Simulation summary

Crystal, Symmetry, Theory, Result
Hf2Nb2Rh, I4/mmm, r²SCAN, dNN(Nb–Nb) 2.78 Å; NN Hf–Rh separation 2.84 Å
B2F8H6N2, P-1, r2SCAN+rVV10, NN N–H separation 1.03 Å; NN B–F separation 1.39 Å
Y3RhAg2, P-3m1, r²SCAN, NN Y–Rh separation 3.03 Å; NN Y–Ag separation 3.04 Å
Al5Ni4Pd, P4/mmm, r²SCAN, NN Ni–Al separation 2.48 Å; NN Pd–Al separation 2.64 Å
Ge3Pd2Sr2, Cmcm, r²SCAN, dNN(Ge–Ge) 2.48 Å; NN Pd–Ge separation 2.61 Å; NN Sr–Ge separation 3.11 Å
Ag3FSe, P21/c, r²SCAN, NN Ag–F separation 2.26 Å; NN Ag–Se separation 2.60 Å
Mo7O22Tl2, C2/c, r²SCAN, NN Mo–O separation 1.70 Å; NN Tl–O separation 2.71 Å
Ba3O2S, P-3m1, r²SCAN, NN Ba–O separation 2.82 Å; NN Ba–S separation 3.11 Å